Calculated properties

rev-vdW-DF2 gives the elementary step HCOOH* + F* ⟶ HCOO* + HF* on F-precovered Mo(321) at 10.8 F per nm² (slab cell with a surface area of 1.11 nm²) (remark: this method missed its lab check on clean surfaces' barriers) an E_TS − E_IS, with the reactants adsorbed separately as the initial state of 0.75 eV and a reverse activation energy relative to the separately adsorbed products of 0.59 eV.